Formula  Symmetry  Method  Remark  Enthalpy of formation [eV atom⁻¹]
ScPdCu₂Ni₂ intermetallic  Imm2  PBEsol  -  -0.38
Ba₄Tl₃InBiAs₃  Cm  LDA  doubtful: it includes the strain energy of another functional's geometry  -0.72
SiF3  Fm-3m  PBEsol  -  -2.61
YGaO₃ (yttrium gallium oxide)  Pcca  r2SCAN  -  -2.94
Mo₂W₃N₅ (molybdenum tungsten nitride)  P6̄m2  PET-MAD-S 1.6 (machine-learned potential)  -  -0.30
Heusler VNi₂Al  -  PET-OMat-S (machine-learned potential)  -  -0.39
AlCdInO₄ (aluminum cadmium indium oxide)  R3m  PBEsol  -  -1.94
LiScTe₂ (lithium scandium telluride)  P3̄m1  r2SCAN  -  -1.41
Ti₂Pt₂NiCuAl₂  P4̄m2  LDA  doubtful: it includes the strain energy of another functional's geometry  -0.76
Zr₄CuGa intermetallic  I422  PBEsol  -  -0.32
SrPtGe₃ (strontium platinum germanide)  I4mm  PBEsol  -  -0.68
Y₄ScInN₆ (yttrium scandium indium nitride)  Pm  HSE06  -  -1.49